Si: silicon with 1 O and 2 H added, and 1 Si removed, structure fec2b9 by r2SCAN → ΔE vs. initial structure -1.57 eV